DFT results

| Crystal | Space group | System | Method | Remark | Result | lab value |
|---|---|---|---|---|---|---|
| In6PAs5 | Cm | - | SevenNet-0 (machine-learned potential) | - | V/N 29.0 Å3/atom | - |
| CdSnSb2 | - | film with its surfaces parallel to the (110) planes, about 14 Å thick, with Bi for the outermost Sb | DFT-HSE06 | - | ionization potential (IP) 4.68 eV | - |
| InAl3P2Sb2 | P3m1 | - | DFT (LDA) | doubtful: the gap is so narrow that the bands may be inverted | harmonic mean of the directional hole effective masses 0.212 m_0 | - |
| Sc4InGaN6 | Pm | O substituting for N (next to 1 In and 5 Sc), 1 in 12 | DFT-PBEsol | - | theoretical largest eigenvalue gap in the neighborhood of the Fermi level 0.920 eV; theoretical E_LUMO − E_HOMO 0.000 eV | - |
| Ta4W3 | Fmmm | - | PET-MAD-S 1.6 (machine-learned potential) | - | V/N 17.1 Å3/atom | - |
| CaBiS2Br | C2/m | (110) surface, 7.7 Å film | vdW-DF3-opt2 | - | ionization potential (IP) 6.20 eV | - |
| VMoF6 | R-3 | (10-10) surface plane, 4.5 Å film | DFT-HSE06 | - | net spin moment 0.62 Bohr magnetons per atom | - |
| L12 DyAl3 | - | - | DFT-r2SCAN | - | V/N 19.0 Å3/atom | - |
| GeS2 | Fdd2 | - | ωB97X | - | theoretical largest eigenvalue gap in the neighborhood of the Fermi level 8.611 eV; theoretical E_LUMO − E_HOMO 8.611 eV | GeS2 (amorphous, glass): optical gap = 3.2 eV (approximate) |
| TiW2NbO8 | Cmmm | (100) surface, 10.1 Å film | DFT-PBEsol | - | DOS near EF (about ±0.2 eV) 0.337 states/eV per atom | - |
| MgCd2Te3 | Cc | - | DFT-HSE06 | - | theoretical largest eigenvalue gap in the neighborhood of the Fermi level 2.080 eV; theoretical E_LUMO − E_HOMO 2.080 eV | - |
| Rb2KCu3P2 | R-3m | - | r²SCAN+D3(BJ) | doubtful: it includes the strain energy of another functional's geometry | ΔHf -0.35 eV atom⁻¹ | - |
| CaB2N4H16 | C2/m | neutral N interstitial, 69-atom cell, from the pure elements | DFT (LDA) | doubtful: it includes the strain energy of another functional's geometry | defect formation enthalpy ΔHf 0.29 eV | - |
| Pd14ZnAl | P4/mmm | Pt_{Pd} (site 1 of 5), 1 in 28 | r²SCAN-L | doubtful: it includes the strain energy of another functional's geometry | substitution energy E_sub -0.01 eV | - |
| CeCu2Si2 | I4/mmm | (100) surface plane, 8.1 Å film | DFT-r2SCAN | - | work function φ 3.91 eV | - |
| Yb6O6Se2S | P-31m | - | LAK | - | strong-absorption onset (α = 10 μm⁻¹) 4.857 eV; reflectance R at λ = 589 nm 14.93 %; refractive index at a wavelength of 589 nm 2.260; k (589 nm) 0.000; refractive index at a wavelength of 193 nm 2.894; k (193 nm) 0.837 | - |
| Mn3WO6 | R3 | neutral V_{O} (site 2 of 2), 40-atom cell, from the pure elements | DFT-PBEsol | - | defect formation enthalpy ΔHf 4.70 eV | - |
| Ca2RuH6 | Fm-3m | (111) surface plane, 8.2 Å film | DFT (LDA) | doubtful: it includes the strain energy of another functional's geometry | specific surface energy 0.72 J m-2 | - |
| Zr2C | R-3m | - | DFT-HSE06 | - | DOS near EF (about ±0.2 eV) 0.452 states/eV per atom; average electron speed at the Fermi level 4.716 10⁵ m/s | - |
| CaLaCo4 | F-43m | neutral V_{La}, 24-atom cell, from the pure elements | MACE-MPA-0 (machine-learned potential) | - | defect formation enthalpy ΔHf 1.55 eV | - |
| Y2FeAl5Ga | I4mm | - | DFT (LDA) | doubtful | spin polarization P close to the Fermi level -13.87 %; maximum spin magnetic moment on a single atom 0.480 Bohr magnetons; orbital magnetic moment of the most magnetic element 0.031 Bohr magnetons | - |
| CdZn3Se2Te2 | Cm | (010) surface plane, 4.2 Å film | DFT-HSE06 | - | average nearest-neighbor distance 2.463 Å; geometric slab thickness excluding atomic radii 3.170 Å; smallest interatomic separation 2.384 Å | - |
| MgScS2 | R-3m | (11-20) surface, 10.8 Å film | r²SCAN+D3(BJ)-ATM | - | DOS near EF (about ±0.2 eV) 0.612 states/eV per atom | - |
| Y3CuO6 | P-1 | (110) surface plane, 5.8 Å film | DFT-r2SCAN | - | electron affinity χ 4.62 eV | - |